1. CO2 (space group P42/mnm), started as P42/mnm: RPA@r2SCAN E_f -1.38 eV atom⁻¹
2. C22H25Br2NO2S2Pb (space group #2): HSE06+D3(BJ) (remark: doubtful: the cell isn't fully relaxed) E_f -0.07 eV atom⁻¹
3. AuZnGa2 (space group #63): DFT (PBEsol) E_f -0.13 eV atom⁻¹
4. SmTlTe2 (space group R-3m): rMS-RPBEl (remark: doubtful: it includes the strain energy of another functional's geometry) E_f -0.97 eV atom⁻¹
5. Zn2Ge3O8 (space group #12): HSE06 hybrid DFT E_f -1.68 eV atom⁻¹
6. C6H8N3S5Re (space group #2): optB88-vdW (remark: doubtful: it includes the strain energy of another functional's geometry) E_f -0.17 eV atom⁻¹
7. BaNbAs2 (space group R-3m): optB88-vdW (remark: doubtful: it includes the strain energy of another functional's geometry) E_f -0.71 eV atom⁻¹
8. TaTiN (space group P4/nmm): HSE06 hybrid DFT (remark: doubtful: it includes the strain energy of another functional's geometry) E_f -0.86 eV atom⁻¹
9. Nb3Ru3Ga2 (space group #160): PET-MAD-S 1.6 (machine-learned potential) E_f -0.35 eV atom⁻¹
10. NpNi2 (space group #166): PET-OMat-S (machine-learned potential) (remark: doubtful) E_f -0.14 eV atom⁻¹
11. IrCo6Ti5 (space group #65): SevenNet-l3i5 (machine-learned potential) E_f -0.41 eV atom⁻¹
12. V5Pt (space group #12): OFR2 E_f -0.31 eV atom⁻¹
13. Pd2AgSn (space group #123): r2SCAN+SOC E_f -0.31 eV atom⁻¹
14. BaCdCu2P2 (space group P-3m1): r2SCAN meta-GGA E_f -0.48 eV atom⁻¹
15. Li2CdGeTe4 (space group #121): r2SCAN meta-GGA E_f -0.62 eV atom⁻¹
16. CrZn12 (space group #204): SevenNet-l3i5 (machine-learned potential) (remark: not the ground state) E_f 0.03 eV atom⁻¹
17. TaNi4Al3 (space group #123): rSCAN (remark: doubtful: it includes the strain energy of another functional's geometry) E_f -0.55 eV atom⁻¹
18. Fe2CoPd3 (space group #10): r2SCAN+rVV10 (remark: doubtful: it includes the strain energy of another functional's geometry) E_f -0.08 eV atom⁻¹
19. KBaP (space group F-43m): RPA@r2SCAN E_f -0.83 eV atom⁻¹
20. Ba2UMnS6 (space group Fm-3m): AM05 (remark: doubtful: it includes the strain energy of another functional's geometry) E_f -1.40 eV atom⁻¹
21. Co4Ni3Ir (space group #10): SevenNet-l3i5 (machine-learned potential) E_f 0.04 eV atom⁻¹
22. Au3PSe4 (space group #121): vdW-DF3-opt1 E_f 0.13 eV atom⁻¹
23. WRu4 (space group #87): HSE06 hybrid DFT (remark: doubtful: it includes the strain energy of another functional's geometry) E_f 0.06 eV atom⁻¹
24. hexagonal LiO (space group #194), started as P63/mmc: r2SCAN meta-GGA E_f -1.60 eV atom⁻¹; vs observed: formation enthalpy = -151.9 kcal/mol for Li2O2 (298 K)
25. Ti3Pd2PtGe2Si (space group #38): DFT-LDA E_f -0.85 eV atom⁻¹
26. BeSiSb2 (space group #38): DFT (PBEsol) E_f 0.15 eV atom⁻¹
27. rhombohedral Ba2BiSbO6: r2SCAN meta-GGA E_f -2.29 eV atom⁻¹
28. Li2CdIn (space group F-43m): DFT (PBEsol) E_f -0.33 eV atom⁻¹
29. Zn2Hg2SSe2Te (space group Amm2): DFT-LDA (remark: doubtful: it includes the strain energy of another functional's geometry) E_f -0.37 eV atom⁻¹
30. WMo2O8 (space group P-3m1): rev-vdW-DF2 E_f -2.09 eV atom⁻¹
31. Ti3Si5C8 (space group P3m1): r2SCAN+rVV10 E_f 0.46 eV atom⁻¹
32. ordered YAs0.125P0.375Sb0.5 (space group #139): PET-OMat-S (machine-learned potential) E_f -1.30 eV atom⁻¹